Formula, Space group, Functional, Incompressibility [GPa]
NTi₄Zr, "C2/c, #15", DFT-PBEsol, 136